compound, space group, system, functional, result
SrIrZn2, R3m, "biaxially strained by -4.5% in the (0001) plane, cell otherwise fixed", SCAN, density of states within about 0.2 eV of the Fermi level 0.421 states/eV per atom; mean Fermi velocity 4.107 10⁵ m/s
TaIrSi, F-43m, -, AK13, mean electronic relative permittivity 16.57; long-wavelength refractive index (mean over directions) 4.071; birefringence (extraordinary less ordinary index) 0.000